nickel-containing Σ = 7 (321)[$\bar{1}$11] symmetrical tilt boundary in body-centred cubic Mo, GB solute coverage = 1.08 atoms nm⁻²
functional: RPBE
remark: the same calculation in r2SCAN missed its lab check
ΔE$_{seg}$ of the lowest-energy segregation site vs. the most stable bulk Mo site (negative = favourable): -1.17 eV